Crystal  Space group  Case  Theory  Result
ZrFe₂Zn₂₀  Fd-3m, no. 227  -  GGA-PBEsol  atomic volume 13.9 Å³ per atom
Ta₄AlGe  I422, no. 97  arsenic replacing germanium (As(Ge)), 1/4 substitution  GGA-PBEsol  energy of substitution -0.05 eV
LaPt₆Ge₃Si  P-6m2, no. 187  neutral germanium vacancy (V(Ge)), supercell size: 33 atoms, reference: pure elements  r²SCAN  energy of formation 1.15 eV
Cs3As2Cl9  P-3m1  -  HSE  calculated largest Eg near the Fermi energy 3.423 eV; calculated electronic gap between occupied and empty levels 3.423 eV